gas-phase reaction W(PF3)6 → W(PF3)5 + PF3 | a collision-limit estimate on ωB97M(2)//PBE0-D3(BJ) (remark: not checked against measurements) | maximum possible log10 k∞ at 200 °C, k∞ in s⁻¹ -3.2 | maximum possible log10 k∞ at 300 °C, k∞ in s⁻¹ 1.0 | maximum possible log10 k∞ at 400 °C, k∞ in s⁻¹ 4.0
the gas-phase reaction Ti(vinyl)Cl3 → TiCl3 + vinyl | a collision-limit estimate on ωB97M(2)//PBE0-D3(BJ) (remark: not checked against measurements) | maximum possible log10 k∞ at 200 °C, k∞ in s⁻¹ -9.5 | maximum possible log10 k∞ at 300 °C, k∞ in s⁻¹ -4.6 | maximum possible log10 k∞ at 400 °C, k∞ in s⁻¹ -1.2
gas-phase reaction Zr(CH2tBu)Cl3 → ZrCl3 + CH2tBu | a collision-limit estimate on ωB97M(2)//PBE0-D3(BJ) (remark: not checked against measurements) | maximum possible log10 k∞ at 200 °C, k∞ in s⁻¹ -11.7 | maximum possible log10 k∞ at 300 °C, k∞ in s⁻¹ -6.2 | maximum possible log10 k∞ at 400 °C, k∞ in s⁻¹ -2.3
gas-phase reaction Al(NCO)3 → Al(NCO)2 + NCO | a collision-limit estimate on CCSD(T)//PBE0-D3(BJ) (remark: not checked against measurements) | maximum possible log10 k∞ at 200 °C, k∞ in s⁻¹ -37.8 | maximum possible log10 k∞ at 300 °C, k∞ in s⁻¹ -27.9 | maximum possible log10 k∞ at 400 °C, k∞ in s⁻¹ -20.9
gas-phase reaction MoO2F2 → MoO2F + F | a collision-limit estimate on CCSD(T)//PBE0-D3(BJ) (remark: not checked against measurements) | maximum possible log10 k∞ at 200 °C, k∞ in s⁻¹ -41.4 | maximum possible log10 k∞ at 300 °C, k∞ in s⁻¹ -31.1 | maximum possible log10 k∞ at 400 °C, k∞ in s⁻¹ -23.9
gas-phase reaction InH2I → InHI + H | a collision-limit estimate on ωB97M-V//PBE0-D3(BJ) (remark: not checked against measurements) | maximum possible log10 k∞ at 200 °C, k∞ in s⁻¹ -15.1 | maximum possible log10 k∞ at 300 °C, k∞ in s⁻¹ -9.5 | maximum possible log10 k∞ at 400 °C, k∞ in s⁻¹ -5.6
gas-phase reaction WBr4 → WBr3 + Br | a collision-limit estimate on r2SCAN-D4//PBE0-D3(BJ) (remark: not checked against measurements) | maximum possible log10 k∞ at 200 °C, k∞ in s⁻¹ -19.3 | maximum possible log10 k∞ at 300 °C, k∞ in s⁻¹ -12.9 | maximum possible log10 k∞ at 400 °C, k∞ in s⁻¹ -8.4
gas-phase reaction BCl2(dmp) → BCl2 + dmp, dmp: 3-dimethylaminopropyl | a collision-limit estimate on ωB97M(2)//PBE0-D3(BJ) (remark: not checked against measurements) | maximum possible log10 k∞ at 200 °C, k∞ in s⁻¹ -38.0 | maximum possible log10 k∞ at 300 °C, k∞ in s⁻¹ -27.6 | maximum possible log10 k∞ at 400 °C, k∞ in s⁻¹ -20.3
the gas-phase reaction Fe(CO)4(NH3) → Fe(CO)3(NH3) + CO | a collision-limit estimate on ωB97M(2)//PBE0-D3(BJ) (remark: not checked against measurements; far from the other functionals; a ground state's spin is unsure) | maximum possible log10 k∞ at 200 °C, k∞ in s⁻¹ -4.0 | maximum possible log10 k∞ at 300 °C, k∞ in s⁻¹ 0.0 | maximum possible log10 k∞ at 400 °C, k∞ in s⁻¹ 2.8
gas-phase reaction La(SiH3)Cl2 → LaCl2 + SiH3 | a collision-limit estimate on PBE0-D3(BJ) (remark: not checked against measurements) | maximum possible log10 k∞ at 200 °C, k∞ in s⁻¹ -8.1 | maximum possible log10 k∞ at 300 °C, k∞ in s⁻¹ -3.7 | maximum possible log10 k∞ at 400 °C, k∞ in s⁻¹ -0.6
gas-phase reaction AlF3(py) → AlF3 + pyridine, py: pyridine | a collision-limit estimate on r2SCAN-D4//PBE0-D3(BJ) (remark: not checked against measurements) | maximum possible log10 k∞ at 200 °C, k∞ in s⁻¹ -2.4 | maximum possible log10 k∞ at 300 °C, k∞ in s⁻¹ 1.1 | maximum possible log10 k∞ at 400 °C, k∞ in s⁻¹ 3.6
the gas-phase reaction S(NMe2) → S + NMe2 | a collision-limit estimate on r2SCAN-D4//PBE0-D3(BJ) (remark: not checked against measurements) | maximum possible log10 k∞ at 200 °C, k∞ in s⁻¹ -17.2 | maximum possible log10 k∞ at 300 °C, k∞ in s⁻¹ -11.2 | maximum possible log10 k∞ at 400 °C, k∞ in s⁻¹ -7.0
gas-phase reaction Fe(CO)4(PF3) → Fe(CO)3(PF3) + CO | a collision-limit estimate on PBE0-D3(BJ) (remark: not checked against measurements) | maximum possible log10 k∞ at 200 °C, k∞ in s⁻¹ 1.4 | maximum possible log10 k∞ at 300 °C, k∞ in s⁻¹ 4.4 | maximum possible log10 k∞ at 400 °C, k∞ in s⁻¹ 6.6
gas-phase reaction CH2F2 → CH2F + F | a collision-limit estimate on r2SCAN-D4//PBE0-D3(BJ) (remark: not checked against measurements) | maximum possible log10 k∞ at 200 °C, k∞ in s⁻¹ -35.5 | maximum possible log10 k∞ at 300 °C, k∞ in s⁻¹ -26.2 | maximum possible log10 k∞ at 400 °C, k∞ in s⁻¹ -19.7
gas-phase reaction AlMe3(thf) → AlMe3 + THF, thf: tetrahydrofuran | a collision-limit estimate on PBE0-D3(BJ) (remark: not checked against measurements) | maximum possible log10 k∞ at 200 °C, k∞ in s⁻¹ 8.6 | maximum possible log10 k∞ at 300 °C, k∞ in s⁻¹ 10.3 | maximum possible log10 k∞ at 400 °C, k∞ in s⁻¹ 11.4
the gas-phase reaction Si(OMe)3(OiPr) → Si(OMe)2(OiPr) + OMe | a collision-limit estimate on ωB97M-V//PBE0-D3(BJ) (remark: not checked against measurements) | maximum possible log10 k∞ at 200 °C, k∞ in s⁻¹ -37.9 | maximum possible log10 k∞ at 300 °C, k∞ in s⁻¹ -27.8 | maximum possible log10 k∞ at 400 °C, k∞ in s⁻¹ -20.8